Computed values

Crystal & System & Method & Remark & Net s spin on the atom (in its PAW sphere) [electrons] & Net p spin on the atom (in its PAW sphere) [electrons] & Net d spin on the atom (in its PAW sphere) [electrons] \\
\hline
amorphous InGaZnO4 of low density (4.75 g/cm³) & In atom (neighbours O at 2.10, 2.13, 2.16, 2.25 and 2.39 Å; nearest metal Zn at 3.19 Å; 3.67 Å from the defect) at an O vacancy (charge +1; the missing O was bonded to 1 In, 1 Ga and 2 Zn; nearest metals Ga at 2.0 Å, In at 2.1 Å, Zn at 2.7 Å, Zn at 2.8 Å and In at 3.3 Å) & DFT (r2SCAN) & a learned potential made the glass; this form is never the stable one in HSE06 & 0.025 & 0.020 & 0.009 \\